First-principles data

Li4Ag5CuCd4In8Ga2S24 [P-4] was studied in DFT (r2SCAN), where its ΔE_f equals -0.79 eV/atom.

Rb2MgCl4 [I4/mmm] was studied in hybrid DFT (HSE06), where its ΔE_f equals -2.08 eV/atom.

LuMnVO4 [P4122] was studied in DFT (r2SCAN), where its ΔE_f equals -2.84 eV/atom.

Within DFT (r2SCAN), Mg2RhSi [P63/mmc] is found to have a ΔE_f of -0.58 eV/atom.

Within r2SCAN+rVV10, ThHf2Se6 [P-31m] is found to have a ΔE_f of -1.63 eV/atom.

Zr4PtC3 [P63/mmc] was studied in DFT (r2SCAN), where its ΔE_f equals -0.98 eV/atom.

Within r2SCAN+U, Sr7Cu16ZnO24 [Pmm2] is found to have a ΔE_f of -1.50 eV/atom.

Within DFT (r2SCAN), Ga2SnO4 [Ama2] is found to have a ΔE_f of -1.82 eV/atom.